1. In2Ga3As5 in Cm, Cd substituting for In (site 1 of 2), 1 in 6: GGA-PBEsol lattice constant a 7.126 Å, cell parameter along the b axis 4.124 Å, lattice constant c 17.04 Å, average distance from the dopant site to its 4 nearest neighbors 2.571 Å, change in average atomic volume -0.581 %
2. Ti12Si12C23As in P3m1: GGA-PBEsol lattice constant a 6.385 Å, lattice constant c 16.12 Å